Calculations on a freestanding nanowire (growth direction [010], diameter 0.6 nm) of Cu3Al in No. 59 (a shorter than b, 12 atoms per repeat, as Al3Cu9, 300 K, current along the wire) with RPBE on rescaled r²SCAN geometries (remark: not checked against measurements; partly reconstructed from the ideal cut) yield a ballistic conductance of 4.36 G₀, a specific ballistic conductance Gb/A of 1.15 ×10¹⁵ S/m², a Sharvin conductance per unit area relative to the bulk value of 1.20 and an electrical conductivity normalized to the bulk value for the same constant relaxation time of 0.903.
Calculations on a freestanding nanowire (growth direction [0001], diameter 0.74 nm) of Re (rhenium) in No. 194 (13 atoms per unit cell, T = 300 K, transport along the wire axis) with RPBE on rescaled r²SCAN geometries (remark: not checked against measurements) yield a ballistic conductance Gb with EF shifted by -0.2 eV of 2.73 G₀, a ballistic conductance Gb with EF shifted by -0.1 eV of 3.68 G₀, a ballistic conductance Gb with EF shifted by +0.1 eV of 4.58 G₀ and a ballistic conductance Gb with EF shifted by +0.2 eV of 6.90 G₀.
Calculations on a freestanding nanowire (growth direction [100], diameter 0.44 nm) of HfN (hafnium mononitride) in No. 225 (longitudinal transport at 300 K, one 6-atom Hf3N3 unit per period) with DFT (r2SCAN) (remark: not checked against measurements; magnetic here, unlike the bulk, perhaps spuriously; another spin state competes) yield a ballistic conductance of 1.40 G₀, a specific ballistic conductance Gb/A of 0.713 ×10¹⁵ S/m², a Sharvin conductance per unit area relative to the bulk value of 0.666, an electrical conductivity normalized to the bulk value for the same constant relaxation time of 0.330 and a fraction of the ballistic conductance carried by the more conductive spin channel of 64 %.
With PBEsol on rescaled r²SCAN geometries, we obtain for a free-standing 0.65 nm diameter [110] nanowire of Pt2Si in I4/mmm (12 atoms per repeat, as Pt8Si4, 300 K, current along the wire) (remark: not checked against measurements; partly reconstructed from the ideal cut; gapped, so only thermal carriers conduct and the value is very unsure) a ballistic conductance of 1.44 G₀, a specific ballistic conductance Gb/A of 0.339 ×10¹⁵ S/m², a Sharvin conductance per unit area relative to the bulk value of 0.626 and an electrical conductivity normalized to the bulk value for the same constant relaxation time of 0.357.
With PBEsol + non-self-consistent spin-orbit coupling on rescaled r²SCAN geometries, we obtain for a free-standing 1.36 nm diameter [110] nanowire of Al3Zr in I4/mmm (D023 structure, 48 atoms per repeat, as Al36Zr12, 300 K, current along the wire) (remark: not checked against measurements; functionals differ widely on its moments; its moments gain little, and may vanish with more k-points; run without spin, though it may be magnetic) a ballistic conductance Gb with EF shifted by -0.2 eV of 4.75 G₀, a ballistic conductance Gb with EF shifted by -0.1 eV of 4.99 G₀, a ballistic conductance Gb with EF shifted by +0.1 eV of 7.09 G₀ and a ballistic conductance Gb with EF shifted by +0.2 eV of 4.57 G₀.
Calculations on a freestanding nanowire (growth direction [110], diameter 0.47 nm) of Al3Ti (titanium trialuminide) in No. 139 (D0₂₂ structure, 6 atoms per repeat, Al4Ti2, 300 K, current along the wire axis) with DFT (r2SCAN) (remark: not checked against measurements; partly reconstructed from the ideal cut; magnetic here, unlike the bulk, perhaps spuriously; another spin state competes) yield a ballistic conductance Gb with EF shifted by -0.2 eV of 1.20 G₀, a ballistic conductance Gb with EF shifted by -0.1 eV of 0.0873 G₀, a ballistic conductance Gb with EF shifted by +0.1 eV of 0.0871 G₀ and a ballistic conductance Gb with EF shifted by +0.2 eV of 0.770 G₀.
With DFT (r2SCAN), we obtain for a freestanding nanowire (growth direction [110], diameter 2.15 nm) of Ir (iridium) in No. 225 (69 atoms per unit cell, T = 300 K, transport along the wire axis) (remark: not checked against measurements) a ballistic conductance Gb with EF shifted by -0.2 eV of 70.2 G₀, a ballistic conductance Gb with EF shifted by -0.1 eV of 73.4 G₀, a ballistic conductance Gb with EF shifted by +0.1 eV of 65.4 G₀ and a ballistic conductance Gb with EF shifted by +0.2 eV of 66.8 G₀.
With PBEsol on rescaled r²SCAN geometries, we obtain for a free-standing 1.51 nm diameter [001] nanowire of NiSi in Pnma (84 atoms per repeat, as Ni42Si42, 300 K, current along the wire) (remark: not checked against measurements; partly reconstructed from the ideal cut) a ballistic conductance of 4.90 G₀, a specific ballistic conductance Gb/A of 0.213 ×10¹⁵ S/m², a Sharvin conductance per unit area relative to the bulk value of 0.416 and an electrical conductivity normalized to the bulk value for the same constant relaxation time of 0.104.
Calculations on a freestanding nanowire (growth direction [100], diameter 0.81 nm) of OsSi (osmium monosilicide) in No. 221 (longitudinal transport at 300 K, one 12-atom Os6Si6 unit per period) with RPBE on rescaled r²SCAN geometries (remark: not checked against measurements; functionals differ widely on its moments; its moments gain little, and may vanish with more k-points) yield a ballistic conductance of 6.21 G₀, a specific ballistic conductance Gb/A of 0.909 ×10¹⁵ S/m², a Sharvin conductance per unit area relative to the bulk value of 1.99 and an electrical conductivity normalized to the bulk value for the same constant relaxation time of 0.543.
Calculations on a freestanding nanowire (growth direction [2-1-10], diameter 0.49 nm) of Pd2Al3 in No. 164 (longitudinal transport at 300 K, one 5-atom Al3Pd2 unit per period) with RPBE on rescaled r²SCAN geometries (remark: not checked against measurements; partly reconstructed from the ideal cut) yield a ballistic conductance of 3.00 G₀, a specific ballistic conductance Gb/A of 1.20 ×10¹⁵ S/m², a Sharvin conductance per unit area relative to the bulk value of 2.20 and an electrical conductivity normalized to the bulk value for the same constant relaxation time of 2.35.
With PBEsol on rescaled r²SCAN geometries, we obtain for a freestanding nanowire (growth direction [10-10], diameter 0.56 nm) of Al3Ir in No. 194 (longitudinal transport at 300 K, one 12-atom Al9Ir3 unit per period) (remark: not checked against measurements; partly reconstructed from the ideal cut; gapped, so only thermal carriers conduct and the value is very unsure) a ballistic conductance of 0.230 G₀, a specific ballistic conductance Gb/A of 0.0720 ×10¹⁵ S/m², a Sharvin conductance per unit area relative to the bulk value of 0.272 and an electrical conductivity normalized to the bulk value for the same constant relaxation time of 0.0493.
With PBEsol on rescaled r²SCAN geometries, we obtain for a free-standing 1.97 nm diameter [111] nanowire of Ta in Im-3m (48 atoms per repeat, 300 K, current along the wire) (remark: not checked against measurements; the k-mesh may miscount a channel) a ballistic conductance Gb with EF shifted by -0.2 eV of 31.1 G₀, a ballistic conductance Gb with EF shifted by -0.1 eV of 29.3 G₀, a ballistic conductance Gb with EF shifted by +0.1 eV of 29.2 G₀ and a ballistic conductance Gb with EF shifted by +0.2 eV of 30.3 G₀.
With RPBE on rescaled r²SCAN geometries, we obtain for a freestanding nanowire (growth direction [100], diameter 1.47 nm) of TiSi2 (titanium disilicide) in No. 63 (longitudinal transport at 300 K, one 42-atom Ti14Si28 unit per period) (remark: not checked against measurements; functionals differ widely on its moments; its moments gain little, and may vanish with more k-points) a ballistic conductance of 6.55 G₀, a specific ballistic conductance Gb/A of 0.295 ×10¹⁵ S/m², a Sharvin conductance per unit area relative to the bulk value of 0.826, an electrical conductivity normalized to the bulk value for the same constant relaxation time of 0.320 and a majority-spin fraction of the ballistic conductance of 53 %.
With PBEsol + non-self-consistent spin-orbit coupling on rescaled r²SCAN geometries, we obtain for a free-standing 1.56 nm diameter [001] nanowire of ZrSi2 in Cmcm (42 atoms per repeat, as Zr14Si28, 300 K, current along the wire) (remark: not checked against measurements; partly reconstructed from the ideal cut) a ballistic conductance of 8.09 G₀, a specific ballistic conductance Gb/A of 0.332 ×10¹⁵ S/m², a Sharvin conductance per unit area relative to the bulk value of 0.880 and an electrical conductivity normalized to the bulk value for the same constant relaxation time of 0.315.
With PBEsol on rescaled r²SCAN geometries, we obtain for a free-standing 0.57 nm diameter [010] nanowire of Ni2Si in Pnma (9 atoms per repeat, as Ni6Si3, 300 K, current along the wire) (remark: not checked against measurements; functionals differ widely on its moments) a ballistic conductance Gb with EF shifted by -0.2 eV of 3.08 G₀, a ballistic conductance Gb with EF shifted by +0.1 eV of 1.83 G₀ and a ballistic conductance Gb with EF shifted by +0.2 eV of 3.48 G₀.
Calculations on a free-standing 0.83 nm diameter [111] nanowire of Co in Fm-3m (31 atoms per repeat, 300 K, current along the wire) with RPBE on rescaled PBEsol geometries (remark: not checked against measurements; a lower magnetic state may have been missed) yield a ballistic conductance Gb with EF shifted by -0.2 eV of 5.41 G₀, a ballistic conductance Gb with EF shifted by -0.1 eV of 4.45 G₀, a ballistic conductance Gb with EF shifted by +0.1 eV of 3.67 G₀ and a ballistic conductance Gb with EF shifted by +0.2 eV of 4.36 G₀.